Computed values

Task: estimate the hybrid DFT (HSE06) result for La2 Mg1 N1 Zn1 (P4/mmm).
Answer: average DOS within approximately ±0.4 eV of the Fermi level 0.528 states/eV per atom, arithmetic mean of the Voigt and Reuss shear moduli 44.99 GPa, Young's modulus (Voigt–Reuss–Hill average) 110.8 GPa, C11 138.3 GPa, C12 33.73 GPa and C13 42.13 GPa

Q: What does DFT (PBEsol) give for In1 Se2 Y1 (R3̄m)?
A: The C13 is 28.83 GPa, the C33 is 80.61 GPa, the C44 is 29.48 GPa, the isotropic Poisson ratio (VRH) is 0.251, the polycrystalline longitudinal elastic wave velocity v_l is 3.719 km/s and the polycrystalline transverse sound velocity is 2.145 km/s.

Q: What does DFT (PBEsol) give for Ca1 Mo2 O8 Sr1 (I4̄)?
A: The polycrystalline transverse sound velocity is 2.758 km/s and the Θ_D (elastic) is 384.4 K.

Task: estimate the SevenNet-0 (machine-learned potential) result for InB4P5 (Imm2).
Answer: bulk modulus B 120 GPa

Task: estimate the PET-OMAD-S (machine-learned potential) result for SrPdCuGe2 (I-4m2).
Answer: C44 39.99 GPa, isotropic Poisson ratio (VRH) 0.302, polycrystalline longitudinal elastic wave velocity v_l 4.246 km/s, polycrystalline transverse sound velocity 2.261 km/s and Θ_D (elastic) 283.2 K

Task: estimate the WC+SOC result for Ga1 Ti3 Zn2 (P4/mmm) ((001) plane strained biaxially by +1.5%, remaining dimensions unchanged).
Answer: calculated band gap 0.0 eV

Q: What does DFT (PBEsol) give for Nb4 Rh4 Sb1 Sn3 (P4̄3m)?
A: The calculated band gap is 0.0 eV.

Q: What does DFT-LDA give for Be1 Mg1 P4 Si2 (I4̄)?
A: The average volume per atom is 18 Å^3/atom.

Q: What does r2SCAN+rVV10 give for Ca1 Ge2 Se4 Sr1 (P2/m) ((001) biaxial strain, ε = +1.2%)?
A: The elastic strain energy is 1.956 meV atom⁻¹ and the average in-plane normal stress (+ tensile, − compressive) is 1.016 GPa.

Task: estimate the TASK result for S2 Sc2 Se1 (Immm).
Answer: calculated band gap 2.1 eV

Q: What does DFT (r2SCAN) give for Mn2FeZn (P4/mmm) (remark: doubtful: the cell isn't fully relaxed)?
A: The average DOS within approximately ±0.2 eV of the Fermi level is 0.696 states/eV per atom, the avg. Fermi velocity v_F is 3.490 10⁵ m/s, the spin polarization P close to the Fermi level is -45.27 % and the maximum site-projected spin moment is 3.436 μ_B.

Task: estimate the HSE12s result for Sn2GeSiO8 (C2/m).
Answer: calculated band gap 3.9 eV

Q: What does DFT (r2SCAN) give for C15b Laves phase MgCu₄Sn ((001) biaxial strain, ε = +2%) (remark: without LO-TO splitting)?
A: The highest Γ-point phonon frequency is 296 1/cm.

Q: What does PET-OMAD-S+D3(BJ) (machine-learned potential) give for BeHgZn2S4 (R3m)?
A: The average volume per atom is 19 Å^3/atom.

Q: What does DFT (r2SCAN) give for Ba1 In2 La1 Zn2 (P3̄m1)?
A: The calculated band gap is 0.0 eV.

Task: estimate the Stillinger-Weber (force field) result for Cd3 S1 Te3 Zn1 (Cm).
Answer: average volume per atom 30 Å^3/atom

Q: What does SevenNet-0 (machine-learned potential) give for PbGe5 (Imm2)?
A: The arithmetic mean of the Voigt and Reuss shear moduli is 10.91 GPa, the Young's modulus (Voigt–Reuss–Hill average) is 30.22 GPa, the isotropic Poisson ratio (VRH) is 0.385, the polycrystalline longitudinal elastic wave velocity v_l is 3.178 km/s, the polycrystalline transverse sound velocity is 1.373 km/s and the Θ_D (elastic) is 153.4 K.

Q: What does DFT (PBEsol) give for Au1 Ba1 In3 (I4mm)?
A: The average DOS within approximately ±0.2 eV of the Fermi level is 0.399 states/eV per atom.

Q: What does DFT (r2SCAN) give for Ge1 Sc3 Se2 (Immm) (+3% uniaxial deformation along [100], cell otherwise fixed) (remark: without LO-TO splitting)?
A: The highest Γ-point phonon frequency is 249 1/cm.

Q: What does DFT (r2SCAN) give for Cd4BeTe5 (R3m) (-1% uniaxial strain along [0001])?
A: The lowest Γ-point phonon frequency excluding acoustic modes (imaginary reported as negative) is 21.52 1/cm, the average high-frequency dielectric constant is 7.371 and the n_∞ (orientational average) is 2.715.

Task: estimate the DFT (PBEsol) result for Mo2 Si3 Ta1 (Amm2).
Answer: average volume per atom 15 Å^3/atom

Task: estimate the DFT (r2SCAN) result for BaSi2 (P4332) (-1% biaxial strain in the (111) plane).
Answer: lowest Γ-point phonon frequency excluding acoustic modes (imaginary reported as negative) 59.49 1/cm

Task: estimate the hybrid DFT (HSE06) result for RbBrF2 (R-3m) (-1.5% biaxial strain in the (0001) plane).
Answer: average volume per atom 28 Å^3/atom

Q: What does DFT (r2SCAN) give for RhPdZnGa (F-43m)?
A: The average volume per atom is 14 Å^3/atom.

Task: estimate the DFT (PBEsol) result for beta-cristobalite-type GeO2 (I-42d) (+1.2% uniaxial strain along [001]).
Answer: elastic strain energy 0.192 meV atom⁻¹ and uniaxial normal stress (compression negative) 0.355 GPa

Q: What does DFT (PBEsol) give for AgAlTe2 (P42/m)?
A: The directional harmonic mean hole mass ⟨1/m_h*⟩⁻¹ is 0.509 m_0, the arithmetic mean of the Voigt and Reuss shear moduli is 3.11 GPa, the Young's modulus (Voigt–Reuss–Hill average) is 8.41 GPa, the C11 is 15.52 GPa and the C12 is 9.27 GPa.

Q: What does GFN1-xTB (tight binding) give for Ga3AlSbAs3 (Amm2)?
A: The bulk modulus B is 58 GPa.

Q: What does r2SCAN+rVV10 give for Co1 Ga2 Se4 (I4̄2m) ((001) biaxial strain, ε = -0.75%)?
A: The maximum site-projected spin moment is 2.370 μ_B, the elastic strain energy is 0.709 meV atom⁻¹ and the average in-plane normal stress (+ tensile, − compressive) is -0.656 GPa.

Task: estimate the DFT (r2SCAN) result for Br1 Cs2 I1 Na2 S1 (I4mm).
Answer: mass per unit volume 3.261 g/cc, nearest-neighbor distance averaged over all atoms 3.144 Å, unit-cell parameter a 5.318 Å, c 19.83 Å and mean bond length between the S site and its 6 nearest neighbours 2.885 Å

Task: estimate the vdW-DF-cx result for La2 Zn3 (P3̄m1).
Answer: lowest Γ-point phonon frequency excluding acoustic modes (imaginary reported as negative) 82.77 1/cm

Q: What does rVV10 give for Mn1 Ni1 O6 Pd1 (P312)?
A: The maximum site-projected spin moment is 2.510 μ_B.

Q: What does DFT-LDA give for SrMg4Ge3 (P4/mmm)?
A: The average DOS within approximately ±0.2 eV of the Fermi level is 0.199 states/eV per atom.